## O interstitial near the SiO₂–Si(111) interface, located 2.9 Å inside the amorphous SiO₂ layer from interface 1, coordinated by 1 O + 1 Si at charge 0 and by 2 Si at charge -2
TASK results
remark: one site in one model; shallow levels aren't counted; includes a wider rearrangement of the stack
equilibrium charge state for any Fermi level position in the Si gap: -2 e